Calculations on the reaction N2O* → NO* + N* on Rh(111) precovered with 1.9 acac per nm² (1.57 nm² cell, acac: acetylacetonate) with optB88-vdW//rev-vdW-DF2 (remark: not checked against measurements) yield a surface reaction energy ΔE, each adsorbate in its own cell of -1.83 eV.

Calculations on the reaction O-AlMeCl* + H → O-AlCl(CH2)* + H2 (hydrogen abstraction by a radical; following O-H* + AlMe2Cl → O-AlMeCl* + CH4; the grafted Al is bonded to one O and one OH of the surface) on OH-terminated α-cristobalite SiO2(101) with 4.9 OH nm⁻² as single silanols (1.63 nm² cell) with RPBE//r2SCAN+rVV10 (remark: not checked against measurements) yield a reaction energy with reactants and products at infinite separation of -0.17 eV, a pre-desorption reaction energy E_rxn (vs. separated reactants) of -0.16 eV and a volatile by-product desorption energy of -0.01 eV.

With RPBE//rev-vdW-DF2, we obtain for the reaction NiCl2* + SiCl3* → NiCl* + SiCl4* on Ni/Si-terminated NiSi(010) (axes b < a < c) (remark: this method puts whole depositions too far uphill) a surface reaction energy ΔE, each adsorbate in its own cell of 0.29 eV.

Calculations on SiClCH3(ads) → CH3(ads) + SiCl(ads) on Mo/Si-terminated t-MoSi2(110) with RPBE//rev-vdW-DF2 (remark: not checked against measurements) yield a surface reaction energy ΔE, each adsorbate in its own cell of 0.55 eV.